compound, space group, method, effective mass of electrons [m_e]
Au2GaBS4, I-4, r²SCAN+D4, 0.16